Calculated properties

DFT-PBEsol run on FeCoPtNi [Pmmm], uniaxial [010] strain of -1% finished: maximum local spin moment = 2.841 μ_B, strain-induced change in total energy = 0.698 meV per atom, uniaxial normal stress (compression negative) = -1.747 GPa
HSEsol run on Cr2GeO4F2 [Pnma], on the lattice of V2GeO4F2 finished: maximum local spin moment = 2.424 μ_B
DFT-r2SCAN run on Rb2Mn3SnF12 [R-3m] finished: maximum local spin moment = 4.610 μ_B
DFT-HSE06 run on CoMoS2Se2, sheet, -1.5% uniaxial strain in its plane, at right angles to a shortest lattice vector finished: maximum local spin moment = 1.750 μ_B
DFT-r2SCAN run on BaMnSbBi [I4/mmm] finished: maximum local spin moment = 4.168 μ_B
DFT-PBEsol run on H4MnO2Br2 [C2/m], uniaxial [010] strain of +1% (remark: not the ground state) finished: maximum local spin moment = 4.435 μ_B, strain-induced change in total energy = 0.049 meV per atom, uniaxial normal stress (compression negative) = 0.211 GPa
DFT-PBE run on Ta6Cr3Mn3C2 [Imm2] finished: maximum local spin moment = 1.380 μ_B
revPBE run on GdYN2 [P-6m2], at a pressure of 10 GPa finished: maximum local spin moment = 6.885 μ_B
DFT-r2SCAN run on Ca7NiPt2O12 [R32] finished: maximum local spin moment = 1.640 μ_B
SCAN run on SrFe2P4O14 [P-1], alternating spin-up and spin-down (001) planes finished: maximum local spin moment = 4.214 μ_B
mBJ run on CdCl2-type CoCl2 [R-3m] finished: maximum local spin moment = 2.725 μ_B [experiment: ordered moment 3.1 μB (rhombohedral, for Co, neutron diffraction)]
r2SCAN0 run on NaGdO2 [I41/amd], biaxially strained by +1% in the (001) plane finished: maximum local spin moment = 6.909 μ_B
DFT-PBEsol run on VCrBr6, two-dimensional structure finished: maximum local spin moment = 2.919 μ_B
PBE+U run on Li5Fe7O12 [C2] finished: maximum local spin moment = 4.250 μ_B
DFT-r2SCAN run on CaMgCr4O8 [Pmmn] finished: maximum local spin moment = 2.840 μ_B
DFT-PBE run on Sr3Ni2O5 [Immm], biaxially strained by -2.4% in the (100) plane finished: maximum local spin moment = 0.127 μ_B, strain-induced change in total energy = 13.85 meV per atom, average in-plane normal stress (+ tensile, − compressive) = -6.864 GPa